Computed values

Calculations on Ca4VO5 (space group R-3m) (bands: r2scan) with DFT-r2SCAN yield a bandwidth W of the frontier d manifold of 1.47 eV, a maximum hopping amplitude t_max of the frontier d bands of 0.254 eV and a frontier d-level spread of 0.06 eV. With r2SCAN+rVV10, we obtain for In2SiTe5 (space group P2221) a net spin moment of 0.00 μB/atom. With DFT-r2SCAN, we obtain for ZnThO3 (space group Pnma) a ρ_calc of 9.15 g/cc, an energy relative to competing phases of 165 meV per atom and a cohesion energy of 6.19 eV/atom. With the RPA on formation and cohesion (on r2SCAN's orbitals), we obtain for ScPt3Al (space group Cmmm) an ACFDT-RPA formation energy of -1.10 eV/atom and a RPA cohesive energy of 5.88 eV/atom.